Calculated properties

AuInS (P21/c), electrons by HSE06 with spin–orbit coupling -> maximum power factor per unit relaxation time (PF/τ) for Seebeck magnitudes ≥ 100 μV/K at 600 K 32 ×10¹⁰ W/(m K² s)
arsenopyrite-type rhodium diantimonide, electrons as charge carriers by HSE06 with spin–orbit coupling -> S at carrier concentration 1e+18 cm⁻³ and T = 300 K -168 μV K⁻¹, S at carrier concentration 1e+19 cm⁻³ and T = 300 K -251 μV K⁻¹, S at carrier concentration 1e+20 cm⁻³ and T = 300 K -142 μV K⁻¹, S at carrier concentration 1e+21 cm⁻³ and T = 300 K -65 μV K⁻¹